* diamond cubic Si, defect pair of substitutional Bi and substitutional Au, charge -1, spin 1/2, about C1 symmetry, nucleus: Bi with 3 Si at 2.62 Å and 1 Au at 2.78 Å, part of the defect, 3.81 Å from the atom with the most spin: r2SCAN on HSE06 geometries (remark: the isotropic part lacks core polarization) Fermi contact hyperfine coupling of ²⁰⁹Bi -82.8 MHz, anisotropic ²⁰⁹Bi hyperfine constant b (A∥ = a + 2b) -2.26 MHz
* outward diffusion of F at the Si/Ti-terminated TiSi(210) surface, axes b < c < a, the most weakly bound atom of an adsorbed layer of 10.3 F atoms/nm² (10 per cell), with the others left on the surface, from its most stable site 2.15 to 4.3 Å deep to that up to 2.15 Å deep: rev-vdW-DF2 (remark: not checked against measurements; not the effective barrier, as the route passes a lower minimum that would trap the atom) saddle-point energy relative to the initial site, ZPE not included 0.82 eV
* CuAl2 in I4/mcm, C16-type, sheared along [001] on the (110) plane, remaining stresses relaxed to zero: r2SCAN meta-GGA (remark: the structure may change to another form before the highest stress; past the first instability in r2SCAN) d(Al–Al) (most elongated Al–Al bond, shear strain γ = 25.4%) 3.139 Å, d(Al–Al) (most elongated Al–Al bond, shear strain γ = 26.2%) 3.165 Å, d(Al–Al) (most elongated Al–Al bond, shear strain γ = 28%) 3.213 Å, d(Al–Al) (most elongated Al–Al bond, shear strain γ = 31.5%) 3.330 Å, d(Al–Al) (most elongated Al–Al bond, shear strain γ = 35%) 3.489 Å, d(Al–Al) (most elongated Al–Al bond, shear strain γ = 36.8%) 3.581 Å
* bare Ge(100), with buckled dimers (p(2×2)), surface Ge atom (bonded to 3 Ge, and to C of the adsorbate; 0.5 Å below the adsorbate-free surface's top heavy atom) beside intact adsorbed hexafluorobutadiene, coverage 0.78 per nm²: PBEsol ΔSCF on r2SCAN+rVV10 geometries (remark: its lab check passed, but had no case like this; a 3p hole stands in for the 3d one) Ge 3d5/2 BE (vs. E_vac of the adsorbate-free surface, one-point calibration to experiment) 34.11 eV, germanium 3d5/2 core-electron binding energy shift (ΔCEBE) from the same level in the substrate 0.29 eV
* 2nd TS for Si-O cleavage with OH⁻(aq) as the etching species and the SiF3-OSi(OH)3 cluster standing in for SiO2, 1 further explicit water, etchant at 1 mol/L, associative path; at this point: Si-O forms: B3LYP-D4/C-PCM Si–O_LG distance (LG: leaving group) 1.672 Å, absolute value of the imaginary frequency 71 cm^-1, Si···O distance for the bond being formed 2.909 Å, angle of the bond being formed to the leaving-group bond 178 °
* step from cyclo[C(O)CCH2CH2CHCCH2CH2]* and O* (initial state) to cyclo[C(O)CCHCH2CHCCH2CH2]* and OH* (final state) on the Pt(111) facet: RPBE//rev-vdW-DF2 ΔE‡ from the separately adsorbed reactants 1.08 eV
* reaction Mn(SiH3)(CO)5(g) + e⁻ → Mn(CO)5⁻(g) + SiH3(g): PBE0-D3(BJ)//ωB97X-D3(BJ) (remark: not checked against measurements; the double hybrid and the other functionals disagree) thermochemical onset at 0 K 0.02 eV
* amorphous Ga2O3 (a-Ga2O3), O atom (bonded to 3 Ga; 3.94 Å from the defect) at interstitial H (charge -1; as H on metal; nearest metals Ga at 1.6 Å, Ga at 1.8 Å, Ga at 2.8 Å, Ga at 2.9 Å and Ga at 3.0 Å): HSE06 on r2SCAN geometries (remark: such values missed their lab check; a learned potential made the glass; usually not the lowest form at this charge) ¹⁷O quadrupole coupling C_Q (eQV_zz/h) 6.63 MHz
* alpha-quartz SiO2 in P3221, Ga on Si's site next to interstitial Li, charge +1, spin 1/2, about C1 symmetry, nucleus: Ga with 4 O at 1.74 to 1.93 Å and 1 Li at 2.63 Å, part of the defect, 1.93 Å from the atom with the most spin: PBEsol on HSE06 geometries (remark: HSE06, which gave the structure, may spread the hole too far) ⁶⁹Ga quadrupole coupling constant -37.2 MHz, Voronoi spin population of the atom -0.004 electrons
* amorphous In-Ga oxide (In:Ga = 1:5), Ga atom (bonded to 4 O at 1.81 to 1.94 Å), defect-free, quenched sample 7: r2SCAN with semicore states (remark: such values missed their lab check; a learned potential made the glass) ⁷¹Ga quadrupolar coupling constant C_Q 17.7 MHz
* thermal ALD of MoSi2 on Si-terminated hexagonal MoSi2(10-11) from MoCl4, then SiH4, then H2, doses: 10 Pa for 2 s then 100 Pa for 10 s then 100 Pa for 10 s, with 5 s purges: a mean-field microkinetic model on r2SCAN+rVV10//rev-vdW-DF2 (worse than guessing on published processes) (remark: this model missed its lab check; some by-products' volatility is assumed; saturation is unsure, as dense layers rebuild the surface; self-limited growth, off the film's composition) net Mo growth per cycle at 200 °C 0.92 atoms/nm², net Si growth per cycle at 200 °C 0.60 atoms/nm²
* bare NiSi(010), in the setting Pnma, whose b is the shortest axis, surface Si atom (bonded to 4 Ni and Si, and to S of the adsorbate; level with the adsorbate-free surface's top heavy atom) beside reacted BuSH (split into C4H9S (on Si) and H (on Si)), coverage 0.89 per nm²: r2SCAN ΔSCF on r2SCAN+rVV10 geometries (remark: its lab check passed, but had no case like this; the thin slab distorts; the surface is metastable, as it has a lower form; other products may be lower) Si 2p3/2 binding energy (referenced to the Fermi level, calibrated to one measured line) 99.57 eV, silicon 2p3/2 core-electron binding energy shift (ΔCEBE) from the same level in the substrate 0.00 eV, Si 2p3/2 XPS shift due to initial-state effects, measured from the substrate's own peak -0.03 eV, final-state (screening) contribution to the Si 2p3/2 binding energy shift from the substrate line 0.03 eV
* a-GaZnO (Ga:Zn = 2:1), Zn atom (neighbours O at 1.92, 2.07, 2.08 and 2.11 Å; nearest metal Zn at 2.86 Å; 4.23 Å from the defect) at an O vacancy holding one H (charge 0; as H on metal; the missing O was bonded to 2 Ga and 1 Zn; nearest metals Zn at 1.7 Å, Ga at 2.1 Å, Ga at 2.5 Å, Ga at 3.0 Å and Ga at 3.2 Å): r2SCAN meta-GGA (remark: a learned potential made the glass; it may ionize in a larger cell; this form is never the stable one in HSE06) atomic s spin population ρs in the PAW sphere 0.001 electrons, l = 1 projected spin population in the atom's PAW augmentation sphere 0.000 electrons, net spin of d character in the atom's projector augmented-wave sphere 0.000 electrons
* substrate-free ZrO2 film with a thickness of 2 cation layers, cut parallel to the (010) plane of the polar Pca21 crystal, polarization along c, fluorine substituted for oxygen 2:1 on both surfaces, 2 O replaced per surface per 27 Å² cell: one-shot HSE06 on r2SCAN+rVV10 orbitals and geometries (remark: this method missed its lab check; it may have no barrier to the lower form; only metastable; the k-mesh can miss a band edge) ionization energy (IE) from the bulk VBM to the mean vacuum level of the two faces 10.64 eV
* single Mg adatom on θ-TaN(0001), with a full layer of NH in the places of the next N, no reaction with the surface: RPBE (remark: the same calculation in r2SCAN+rVV10 missed its lab check; an idealized termination) Eb = E_slab + E_atom − E_slab+atom 1.05 eV
* Pt single adatom on one-layer MoS2, 3% biaxial stretch: transition-state theory on HSE06//r2SCAN+rVV10 with r2SCAN+rVV10's prefactor (remark: the same calculation in r2SCAN+rVV10 missed its lab check on barriers) k_hop per path along the easiest direction (T = 25 °C) 14 s⁻¹, k_hop per path along the easiest direction (T = 100 °C) 2400 s⁻¹, k_hop per path along the easiest direction (T = 250 °C) 880000 s⁻¹, k_hop per path along the easiest direction (T = 400 °C) 2.3e+07 s⁻¹